{"compound": "hydroxylated ZrO2(-111) in the monoclinic phase, with 4.5 bridging OH/nm²", "system": "reaction O-[C3H9Si]* + MoO2Cl2 → O-MoO2Cl* + [C3H9Si]Cl at a full inhibitor layer of (dimethylamino)trimethylsilane (bound by SiMe3(NMe2) + H* → SiC3H9* + C2H7N; 3.0 per nm²), 1.33 nm² cell", "method": "r2SCAN+rVV10", "remark": "not checked against measurements; the top may be a constrained point on the way into the layer", "transition-state energy (relative to the separated reactants) [eV]": 0.61}
{"compound": "adsorbed H atom on the Al-terminated RuAl(100) surface precovered with 14.9 F atoms/nm²", "system": "1.07 nm² cell", "method": "rev-vdW-DF2", "remark": "the surface itself rearranges", "shortest bond from adsorbate H to surface Ru [Å]": 1.80}